First-principles data

Compound & Symmetry & Functional & Remark & Zone-centre longitudinal optic mode frequency [cm^-1] \\
\hline
potassium niobium oxide KNb$_{3}$O$_{8}$ & No. 63 & B3LYP & the highest of several in any direction & 1006 \\
orthorhombic Ta$_{3}$N$_{5}$ & - & PBE & the highest of several in any direction & 917 \\
chalcopyrite AgGaS$_{2}$ & No. 122 & revPBE+D3 & the highest of several in any direction & 393 \\
K2SO4 & Pnma & RPBE & the highest of several in any direction & 1116 \\